compound  space group  case  functional  result
hexagonal TaWCo$_{6}$  P$\bar{6}$m2  +1.2% strain applied along the [11$\bar{2}$0] axis  DFT (PBEsol)  volume per atom 11.5 Å³ per atom
tetragonal BaPtSi$_{3}$  I4mm  -  DFT (PBEsol)  density of states N(E) averaged over approximately E$_{F}$ ± 0.2 eV 0.333 states/eV per atom